DFT results

compound; symmetry; system; functional; remark; result
rock salt GaN with Zn on 25% of the cation sites and Si on 25% of the cation sites; -; stress-free, one quasi-random Ga24Zn12Si12N48 cell; HSE06 on r²SCAN+rVV10 geometries; this method missed its lab check; calculated VBM–CBM gap (counting any defect levels) 2.35 eV
the reaction Al(CH2CHCH2)(N(CH3)2)* → Al(CH2CHCH2)* + N(CH3)2* on Al/Rh-terminated RhAl(110); -; -; rev-vdW-DF2; this method puts whole depositions too far uphill; ΔE_rxn (species adsorbed separately) 0.65 eV
the gas-phase dissociative electron attachment e⁻ + Si(nBu)F2 → SiF2⁻ + nBu; -; -; r²SCAN-D4//ωB97X-D3(BJ); not checked against measurements; thermodynamic threshold (T = 0 K) 1.27 eV
pristine surface of amorphous Al₂O₃; -; "Cl atom (in Cl3Ti; bonded to Ti; Cl-Ti 2.17 Å) of reacted TiCl4 (split into Cl3Ti (on Al and O) and Cl (on Al)), surface concentration Γ = 0.90 nm⁻²"; r²SCAN on r²SCAN+rVV10 geometries; "one small patch, and a learned potential made the glass; other products may be lower"; "Bader effective charge of chlorine in the ground state -0.48 e; Bader charge on Cl in the core-hole state, including the charge of the hole 0.14 e; ΔN_Bader of the adsorbate (core-hole state minus ground state, overestimates charge transfer) 0.24"
β-Si3N4; P63/m; interstitial H next to interstitial O, charge +1, atom: N with 1 O at 1.49 Å and 3 Si at 1.88 to 1.89 Å, 1.5 Å from the defect; r²SCAN ΔSCF; such values missed their lab check; "nitrogen 1s core-electron binding energy minus its value at the same site in the defect-free lattice 3.81 eV; N 1s core-level binding energy shift relative to the average over N sites in the perfect crystal 3.91 eV; initial-state contribution to the N 1s core-level shift relative to the same site in the perfect crystal 4.05 eV; ΔE_B(N 1s) due to final-state effects (vs. the same site in the pristine host) -0.24 eV"
wurtzite GaN; #186; N self-interstitial (Nᵢ), M_tot = 2 μ_B at q = +1, M_tot = 1 μ_B at q = 0; r2SCAN meta-GGA; this method missed its lab check; "transition level ε(+/0) measured from the VBM 1.49 eV; transition level ε(+/0) measured down from the CBM 0.88 eV"
reaction CH3C(CH2)CHC(CH3)CH2O* → dmpd* + O* on Ru(10-11); -; dmpd: 2,4-dimethylpentadienyl; rev-vdW-DF2; -; "breaking C-O bond distance at the TS 1.85 angstrom; imaginary frequency of the transition state (magnitude, rigid slab) 418 cm-1; net Bader charge of the adsorbate at the transition state -1.02 e; ZPE correction to the forward barrier -0.05 eV"
third transition state in the aqueous cleavage of the Si-N bond of Si(NH2)3-NHCH3 (a cluster model of SiCN) by HF with H3O⁺; -; "3 further explicit waters, etchant at 1 mol/L, its parts already together, associative path; at this point: 2 H transfers"; B3LYP-D4/C-PCM; -; "Si–N distance to the leaving group 1.949 angstrom; absolute value of the imaginary frequency 953 cm-1"
the gas-phase dissociation ZnCl2(py)⁻ → ZnCl(py) + Cl⁻; -; py: pyridine; ωB97M-V//ωB97X-D3(BJ); not checked against measurements; ΔE of dissociation at 0 K 2.25 eV
RuGa; #221; antiphase domain boundary on (110), shift vector 1/2[1-11], laterally offset from the ideal fault structure; LDA on r²SCAN geometries; the same calculation in r2SCAN missed its lab check; fault energy per unit area 336 mJ/m²
180° ferroelectric domain wall parallel to (100) in the polar orthorhombic (Pca2_1) phase of HfO₂; -; tetragonal-like pattern retained with a half-cell shift of the polar layers, biaxial strain of -2% normal to the polar axis; HSE06 on r²SCAN+rVV10 geometries; "not checked against measurements; no true barrier, as the top lies below an end in this method"; E_m of the whole wall for one step, with O retained in its cation tetrahedron -2.1 mJ/m²
subsurface interstitial B under the Ru/Si-terminated CsCl-type RuSi(110) surface; -; 1.4 B nm⁻², minimum-energy subsurface site no deeper than 2.15 Å; BEEF-vdW on rescaled rev-vdW-DF2 geometries; "the same calculation in rev-vdW-DF2 missed its lab check on pure metals; a host atom moved far off its site"; "B absorption energy E_abs referenced to gas-phase BH₃ − 3/2 H₂ (negative values are exothermic) 0.32 eV; relative energy vs. surface B 0.19 eV"
amorphous InGaZnO_x (In/Ga/Zn molar ratio 1/2/1); -; "Ga atom (neighbours O at 1.80, 1.86 and 1.92 Å; nearest metal Ga at 2.78 Å; 2.54 Å from the defect) with the most spin in its sphere at an O vacancy holding one H (charge 0; as H on metal; the missing O was bonded to 1 In, 1 Ga and 1 Zn; nearest metals In at 2.0 Å, Zn at 2.1 Å, Ga at 2.5 Å, Ga at 3.2 Å and Zn at 3.5 Å)"; HSE06 on r²SCAN geometries; "not checked against measurements; a learned potential made the glass; this method's Ga and In couplings were 30 to 70% too small in two measured radicals; the isotropic part lacks core polarization; this form is never the stable one in HSE06"; "A_iso(⁶⁹Ga) 1327 MHz; ⁶⁹Ga principal hyperfine coupling (smallest in magnitude) 1254 MHz; principal value of A(⁶⁹Ga) with the second-largest magnitude 1260 MHz; largest-magnitude ⁶⁹Ga A-tensor principal component 1466 MHz"
interstitial H near the interface of SiO₂ on the polar faces of Al₀.₂₅Ga₀.₇₅N; -; 4.8 Å into the Al0.25Ga0.75N from interface 2, the N face, (000-1), of Al0.25Ga0.75N against SiO2, bonded to 1 N at charge +1, bonded to 2 Al + 1 Ga at charge -1; TASK; "one site in one model; the same calculation in HSE06 missed its lab check"; (+1/-1) charge transition level above the VBM of Al₀.₂₅Ga₀.₇₅N 2.51 eV
SOCl2 adsorbed on α-quartz SiO2(0001) with 9.7 geminal silanols per nm²; -; coverage 0.70 per nm², intact; HSE06-D3//r²SCAN+rVV10; the same calculation in r2SCAN+rVV10 missed its lab check; electronic adsorption energy ΔE_ads, exothermic negative -0.38 eV
bare tungsten(110); -; "reaction Hf(NEtMe)4 → C12H31HfN4* + H* (by C-H scission; Hf(NEtMe)4 = tetrakis(ethylmethylamido)hafnium) at a full inhibitor layer of 3-hexyne (bound by hexyne → C6H9* + ½ H2; 3.4 per nm²), 1.48 nm² supercell"; r²SCAN+rVV10; -; "d_TS(C–H), reacting atoms 1.59 angstrom; d_TS(H–W), reacting atoms 2.20 angstrom; d_TS(C–W), reacting atoms 2.44 angstrom"
polar Pca2₁ phase of ZrO₂ with 12.5 cat.% Ti; -; (111) film, 0% biaxial strain, one Zr₂₈Ti₄O₆₄ SQS; DFT (PBEsol); not checked against measurements; "a lattice parameter 5.247 angstrom; b-axis lattice parameter 4.999 angstrom; lattice parameter c 5.041 angstrom"
parallel bilayer of WS2 on MoS2 midway between AbA BcB and AbA CaC stacking; -; stacking sequence read from the bottom up, capital letters denote anions, lattice-matched by strain; DFT-LDA; not checked against measurements; "ΔE relative to AbA BcB stacking 17.75 meV per unit cell; vertical separation between the closest atomic planes of neighboring layers 3.060 angstrom; electrostatic potential step Δφ across the slab (vacuum above minus below) 35.3 mV"
ZrCp2Cl2 adsorbed on bare Cu(111); -; coverage 1.14 × 10¹⁴ cm⁻², molecular state; r²SCAN+rVV10; -; "Q_Bader(adsorbate), net -0.18 e; adsorption-induced work function change -1.91 eV"
free-standing rock-salt (Fm-3m) MgO(100) slab with 8 cation layers; -; 2 by 2 cell, each surface having taken up 2 H₂O for every 35 Å²; r²SCAN+rVV10; this method missed its lab check; "E_surf (mean of both faces, relative to the crystal and free H2O at 0 K) 0.54 J m⁻²; ΔE per adsorbed H₂O with respect to the clean film (negative when adsorption is favored) -0.818 eV"
amorphous GaZnO_x (Ga/Zn = 1/5); -; "Zn atom (bonded to 3 O; 2.92 Å from the defect) at an O vacancy holding one H (charge +1; as H on metal; the missing O was bonded to 1 Ga and 2 Zn; nearest metals Ga at 1.9 Å, Zn at 2.0 Å, Zn at 2.6 Å, Zn at 2.8 Å and Zn at 2.9 Å)"; LAK on r²SCAN geometries; "such values missed their lab check; a learned potential made the glass; includes a lasting rearrangement of the glass"; QCC C_Q for Zn-67 48.1 MHz
substrate-free 1L h-BN with one adsorbed Se atom; -; -; HSE06 hybrid DFT; not checked against measurements; neutral defect formation energy relative to bulk Se 2.15 eV
the gas-phase reaction B(CH2SiMe3)Cl2 → BCl2 + CH2SiMe3; -; -; ωB97M(2)//PBE0-D3(BJ); not checked against measurements; BDE_298 460.4 kJ/mol
Si(100)-(2×1):Cl with Cl–Si–Si–Cl dimers; -; "surface Si atom (bonded to Cl and 3 Si; 1.9 Å below the adsorbate-free surface's top heavy atom) beside reacted Zr(NMe2)4 (split into C6H18ClN3Zr (with Cl from the slab, with no bond to the surface) and C2H6N (on Si)), surface concentration Γ = 0.85 nm⁻²"; r²SCAN on r²SCAN+rVV10 geometries; other products may be lower; Bader effective charge of silicon in the ground state 0.74 e